SiH₄ on Ni/Si-terminated NiSi(111) with 1.9 dmap nm⁻² preadsorbed, 1.54 nm² cell, dmap: 1-dimethylamino-2-propoxide
functional: r2SCAN+rVV10//rev-vdW-DF2
remark: the same calculation in rev-vdW-DF2 missed its lab check on clean surfaces; an adsorbed state may be short-lived; the layer has a lower arrangement that the search missed; the clean surface's cell may differ in width; it binds differently on the clean surface
adsorption energy difference from the bare surface (positive if weaker): -0.20 eV

alpha-Al₂O₃, Ga_{Al}-Oᵢ, charge +1, spin 1/2, about C1 symmetry, nucleus: Al with 6 O at 1.80 to 2.03 Å, 2.77 Å from the atom with the most spin
functional: PBEsol on HSE06 geometries
²⁷Al quadrupolar coupling constant: 4.54 MHz
net spin within the atom's Voronoi cell: 0.001 electrons

pristine TiN(100), Cl atom (bonded to Ti of the surface; one of 2 alike) of intact adsorbed SOCl2, adsorbed at a surface density of 0.86 × 10¹⁴ per cm²
functional: PBEsol ΔSCF on r2SCAN+rVV10 geometries
remark: its lab check passed, but had no case like this; partly dissociated, with a bond stretched by over 18%; at best metastable, as a reacted form is lower
EB(Cl 2p3/2) (EF = 0, calibrated to one experimental line): 198.28 eV

amorphous phase of In-Ga-Zn-O with 1:4:1 cation stoichiometry, O atom (of a hydroxyl; neighbours Ga at 1.94 Å (which has 5 O), Ga at 1.95 Å (5 O); H at 0.969 Å; 0.97 Å from the defect) at interstitial H (charge +1; as a hydroxyl; nearest metals Ga at 2.5 Å, Ga at 2.6 Å, Ga at 2.6 Å, Ga at 3.1 Å and Ga at 3.2 Å), broadening of 1 eV, energy axis shifted so the ZnO peak matches experiment
functional: LAK with a full core hole on r2SCAN geometries
remark: not checked against measurements; a learned potential made the glass
O K-edge XAS peak cross-section (1st of 3 peaks): 1.36 Mb
oxygen K-edge photoabsorption cross section at peak 2 of 3: 0.85 Mb
σ_abs at the 3rd of 3 O K-edge peaks: 0.62 Mb

HfZrO₄ (#7), point defect Sb_{Hf}, polar orthorhombic phase, Hf and Zr in alternate (001) planes, charge 0, spin 1/2, about C1 symmetry, nucleus: Hf with 7 O at 2.06 to 2.26 Å, 3.69 Å from the atom with the most spin
functional: hybrid DFT (HSE06)
remark: this charge is never the stable one
net spin within the atom's Voronoi cell: 0.005 electrons
d-projected spin magnetization within the atom's PAW sphere: 0.005 electrons

the reaction SiH4* → SiH3* + H* on Ru(0001) precovered with 3.1 Me-amd per nm², 1.59 nm² cell, Me-amd: N,N'-dimethylacetamidinate
functional: harmonic transition-state theory on RPBE//rev-vdW-DF2
remark: any barrier to entering the layer is left out
log10(sr) at 300 °C, with sr the reactive sticking coefficient without blocking by the layer: -0.8

product complex (PC) for PtF₆ + HBr → PtBrF₅ + HF (protolysis, gas phase), on the triplet surface
functional: ωB97X-D3(BJ)
r(H–F) for the bond made in the reaction: 0.97 angstrom
Mayer bond order of the new H–F bond made by the reaction: 0.83

gaseous Rh(EtCp)(cod), name: (1,5-cyclooctadiene)(ethylcyclopentadienyl)rhodium
functional: binary-encounter-Bethe (BEB) theory on G0W0 levels//ωB97X-D3(BJ)
remark: not checked against measurements
total electron-impact ionization cross section Q_ion(8 eV): 0.340 Å²
total electron-impact ionization cross section Q_ion(10 eV): 2.00 Å²
total electron-impact ionization cross section Q_ion(12 eV): 4.49 Å²
total electron-impact ionization cross section Q_ion(15 eV): 10.2 Å²
total electron-impact ionization cross section Q_ion(20 eV): 20.6 Å²
total electron-impact ionization cross section Q_ion(30 eV): 35.2 Å²

substitutional H on an O site in amorphous indium magnesium oxide (In/Mg = 5/1)
functional: HSE06 (relaxed in HSE06)
remark: a learned potential made the glass; not checked against measurements
σ_sites of the minimum single-hop barrier for H moving from a metal to a hydroxyl, q = +1: 0.13 eV

amorphous InZnO_x (In/Zn = 5/1), In atom (bonded to 6 O; 3.86 Å from the defect) at an O vacancy holding one H (charge -1; as H on metal; the missing O was bonded to 3 In; nearest metals In at 1.8 Å, In at 2.1 Å, In at 2.4 Å, In at 3.4 Å and In at 3.6 Å)
functional: DFT (r2SCAN)
remark: not checked against measurements; a learned potential made the glass; it may ionize in a larger cell; metals trap two of the electrons, and in HSE06 such forms are almost never as stable as charge +1; without the cell's charged background, about 0.2 eV higher per unit of positive charge; with the core hole its sign may differ
initial-state In 1s binding energy relative to the average for indium in the defect-free film: -0.09 eV
change in the atom's initial-state In 1s binding energy on introducing the defect: -0.10 eV

MoSi2 (I4/mmm), Zr migration by the vacancy mechanism, on Mo's site, paired with a vacancy of Mo
functional: RPBE on r2SCAN geometries
remark: the same calculation in r2SCAN missed its lab check; may not be converged with the cell's size; an upper bound
Ea for diffusion at constant cv: 5.55 eV

interstitially incorporated Ag in H-containing amorphous SiOCN (11% H), q = -1, midgap Fermi level, mean over the most stable site in each supercell
functional: PBEsol on r2SCAN geometries
remark: not checked against measurements; the glass is a bond-switching model
solution energy relative to bulk Ag: 2.36 eV
solution energy relative to an isolated Ag atom: -0.73 eV